DFT results

We ran r2SCAN meta-GGA on PdRh₂Se₄ [No. 12] (elements: metals) and found that its lowest E_f (antisite pair) is 0.16 eV.

We ran r2SCAN meta-GGA on the (211) surface plane of NaTiO(BO₃) [No. 62] and found that its surface energy is 0.72 J/m2.

When ZrTi₃As₂ [No. 107] is calculated with r2SCAN meta-GGA, the mass per unit volume is 6.31 g/cm3, the energy relative to competing phases is 20 meV atom⁻¹, the energy of cohesion is 5.25 eV per atom and the N(EF) is 0.51 per eV per atom.

When LaAu₃Zn₂ [No. 63] is calculated with r2SCAN meta-GGA, the calculated band gap Eg is 0.00 eV.